compound & symmetry & system & method & d$_{NN}$(P–Be) at q = -5 [angstrom] & off-centre displacement of the P atom at charge -5 [angstrom] \\
\hline
wurtzite BeO & P63mc & P on Be's site & DFT-r2SCAN & 2.08 & 0.43 \\